DFT results

According to ωB97M-V//PBE0-D3(BJ), the gas-phase reaction InCl2(NHMe) → InHCl2 + HN=CH2 (remark: not checked against measurements) has a ΔH_rxn at 298 K of 103.4 kJ/mol, a G(products) − G(reactants) at 298 K and 1 bar of 58 kJ/mol, a G(products) − G(reactants) at 500 K and 1 bar of 26 kJ/mol and a G(products) − G(reactants) at 700 K and 1 bar of -7 kJ/mol.
According to DFT-r2SCAN, an O atom (bonded to 1 Ga and 2 Zn; 2.90 Å from the defect) at interstitial H (charge +1; as a hydroxyl; nearest metals Zn at 2.4 Å, In at 2.7 Å, Zn at 2.9 Å, Ga at 3.0 Å and Zn at 3.0 Å) in amorphous InGaZnO₄ quenched at 3 K/ps (remark: such values missed their lab check; a learned potential made the glass; includes a lasting rearrangement of the glass) has a ¹⁷O NMR quadrupolar coupling parameter C_Q of 3.48 MHz and an electric field gradient asymmetry parameter of 0.26.
At the DFT-PBEsol level, the band of the rock of CH3 bonded to Si (mixed with the antisymmetric Si-C stretch of CH3 bonded to Si; the 3rd highest in wavenumber of 3 such; 3 modes per cell) at the reacting site after the step SiMe3(NMe2) → SiMe3* + NMe2* on bare monoclinic HfO₂ (1̄11) slab (1.3 nm² supercell) (remark: not checked against measurements; the product may have lower forms; rough, from few k-points) shows an in-plane IR intensity per cell (x + y) of 5.4 km/mol.
At the LAK on r²SCAN geometries level, a Zn atom (neighbours O at 1.88, 1.94, 1.99 and 2.17 Å; nearest metal Zn at 2.91 Å; 2.65 Å from the defect) at an O vacancy (charge +2; the missing O was bonded to 2 Ga and 1 Zn; nearest metals Zn at 2.7 Å, Ga at 2.7 Å, Ga at 3.1 Å, Zn at 3.7 Å and Ga at 3.8 Å) in gallium zinc oxide (amorphous, 1 Ga per 1 Zn) (remark: such values missed their lab check; a learned potential made the glass) shows a QCC C_Q for Zn-67 of 28.9 MHz and an electric field gradient asymmetry parameter of 0.51.
According to LC-ωPBE-D3(BJ)/SMD//B3LYP-D4, the aqueous-phase reaction of OH⁻ with the hydrogen-terminated Si10 cage that cleaves the Si(OH)₂-Si bond at an edge site representing the (100) surface (extra explicit waters: 3, etchant: 1 M, mechanism: associative) (remark: this method missed its lab check) has a ΔG(separated reactants → reactant complex) at 25 °C of -18.1 kJ/mol, a first transition-state free energy referenced to the reactants at infinite separation (silicon–oxygen bond formation, 25 °C) of 47.6 kJ/mol, a ΔG for forming the first intermediate, an adduct, from the separate reactants at 25 °C of 18.4 kJ/mol, a Gibbs free energy of the second intermediate (bond cleaved, new group on the central atom) relative to the separated reactants at 25 °C of -15.0 kJ/mol, a G_rel of the 3rd TS (H transfer, T = 25 °C, zero at separated reactants) of -4.3 kJ/mol and a Gibbs free energy of the product complex relative to the separated reactants at 25 °C of -88.2 kJ/mol.
At the transition-state theory on r²SCAN+rVV10 level, the etch step (*Ge)(*Si)SiF2 + HF(g) → (*Si)SiF3 + *GeH (HF breaking the Si-Ge back bond; once the site has reacted with 1 F2) on F-terminated Si₀.₅Ge₀.₅(100)-(2×1) surface with one F per dimer atom (Si site starting with two Si–F bonds (1.59, 1.59 Å), one Si–Si bond (2.34 Å) and one Si–Ge bond (2.38 Å), 1.22 nm² periodic cell) (remark: this method missed its lab check on barriers; one random arrangement of the alloy) shows a log10 of the gas-surface reaction rate per open site in s⁻¹ at 1 Torr and 25 °C, gas phase as the initial state of -11.6, a log10 of the gas-surface reaction rate per open site in s⁻¹ at 1 Torr and 250 °C, gas phase as the initial state of -5.7, a log10 of the gas-surface reaction rate per open site in s⁻¹ at 1 Torr and 600 °C, gas phase as the initial state of -2.4, a log10 of the surface reaction rate constant in s⁻¹ at 25 °C, from the adsorbed state of -10.1, a log10 of the surface reaction rate constant in s⁻¹ at 250 °C, from the adsorbed state of -0.6 and a log10 of the surface reaction rate constant in s⁻¹ at 600 °C, from the adsorbed state of 4.4.
At the DFT-HSE06 level, the point defect Mg(Ti) in anatase TiO₂ in I4₁/amd (remark: this charge state isn't settled) shows a nearest-neighbour Mg–O distance, charge state +4 of 1.88 Å, a Mg dopant offset from the lattice site at q = +4 of 0.29 Å, a nearest-neighbour Mg–O distance, charge state +3 of 1.88 Å, a Mg dopant offset from the lattice site at q = +3 of 0.27 Å, a nearest-neighbour Mg–O distance, charge state +1 of 1.89 Å and a Mg dopant offset from the lattice site at q = +1 of 0.51 Å.
At the harmonic transition-state theory on rev-vdW-DF2 level, the reaction SiF2* → SiF* + F* on Mo(110) precovered with 10.7 O per nm² (1.12 nm² cell) (remark: this method missed its lab check on clean surfaces' barriers; the layer has a lower arrangement that the search missed; the layer rearranges into a higher form than its reference, and a lower one may exist) shows a log₁₀(k_−1/s⁻¹), reverse step, per site with θ = 1 for each reacting adsorbate, T = 300 °C of 3.5.
According to harmonic transition-state theory on r²SCAN+rVV10//rev-vdW-DF2, the reaction Al(C2H5)(EtCp)* → Al(EtCp)* + C2H5* on Al/Co-terminated CoAl(110) (remark: the same calculation in rev-vdW-DF2 missed its lab check on barriers; the slab's lower magnetic state isn't used) has a log₁₀(k_−1/s⁻¹), reverse step, per site with θ = 1 for each reacting adsorbate, T = 300 °C of 2.5.
According to rev-vdW-DF2, the reaction CHCHCHCHCCHC* + O* → CCHCHCHCCHC* + OH* on Ni(111) (remark: not checked against measurements) has a ΔE_rxn (species adsorbed separately) of 0.13 eV.
According to r²SCAN+rVV10, the reaction Hf(NMe2)4 → C8H23HfN4* + H* (by C-H scission; Hf(NMe2)4 = tetrakis(dimethylamido)hafnium) at a full inhibitor layer of ethanol (bound by EtOH → C2H5O* + ½ H2; 5.7 per nm²) on clean Ru(0001) (1.57 nm² surface unit cell) (remark: the inhibitors move aside, over an unknown barrier) has a Bader net atomic charge of the reacting Ru at the saddle point of 0.09 e, a Bader net atomic charge of the reacting C at the saddle point of 0.24 e and a Bader net atomic charge of the reacting H at the saddle point of -0.12 e.
According to harmonic transition-state theory on rev-vdW-DF2, the dissociation of adsorbed SiClF₂ into adsorbed SiClF and adsorbed F on the Si-terminated (021) surface of C49-TiSi₂ (indexed with a < c < b) (remark: this method missed its lab check on barriers) has a log10 of the forward rate constant in s⁻¹ at 200 °C of 5.9, a log10 of the forward rate constant in s⁻¹ at 300 °C of 7.1, a log10 of the forward rate constant in s⁻¹ at 400 °C of 7.9 and a log₁₀(k_−1/s⁻¹), reverse step, per site with θ = 1 for each reacting adsorbate, T = 300 °C of 7.3.
At the transition-state theory on rev-vdW-DF2//r²SCAN+rVV10 level, the reaction Ru(tmm)(CO)3 → Ru(tmm)(CO)2* + CO* (Ru(tmm)(CO)3 = tricarbonyl(trimethylenemethane)ruthenium) at a full inhibitor layer of aniline (bound by aniline → C6H6N* + H*; 2.7 per nm²), less one molecule per cell, on bare Pnma-NiSi(010) (b < a, c) (supercell area 1.13 nm², p_gas = 10 Pa) (remark: not checked against measurements; from a constrained structure, not a true saddle; other bonds change too; the product can fall back, so it assumes a further step that takes 1 s; the slab has a lower form; the top may be a constrained point on the way into the layer; with estimated vibrations) shows a base-10 logarithm of the per-site net rate in s⁻¹ at 150 °C, assuming no competing reactions of -5.0, a base-10 logarithm of the per-site net rate in s⁻¹ at 250 °C, assuming no competing reactions of -5.0 and a base-10 logarithm of the per-site net rate in s⁻¹ at 350 °C, assuming no competing reactions of -6.6.
At the ωB97M-V/SMD//B3LYP-D4 level, the first transition state in the aqueous cleavage of the Si-C bond of SiF3-CH3 (a cluster model of a low-k organosilicate) by HF with H3O⁺ (3 further explicit waters, etchant at 1 mol/L, its parts already together, associative path; at this point: Si-F forms) shows a Si-C WBO (bond to leaving group) of 0.83, a charge of the central Si in Knizia's intrinsic atomic orbital scheme of 1.97 e, an IAO atomic charge on the departing C atom of -0.94 e and a Wiberg bond order of the Si–F bond being formed of 0.21.
At the r²SCAN-D4//ωB97X-D3(BJ) level, the gas-phase dissociative electron attachment e⁻ + GeMe3(OPh) → GeMe3⁻ + OPh (remark: not checked against measurements) shows an E_th (thermochemical, 0 K) of 2.01 eV.
At the G0W0 from r²SCAN + r²SCAN relaxation energies level, Mo on C's site in 4H-SiC in P63mc (on the 2b site with 4 Si neighbours at a mean 1.88 Å) (remark: less sure for a partly filled d or f shell; the host's gap may be too narrow; not converged with the cell's size; not checked against measurements) shows a double donor level (2+/+) above E_v of 1.36 eV, a donor level (+/0) above E_v of 1.82 eV and an acceptor level (0/-) above E_v of 3.19 eV.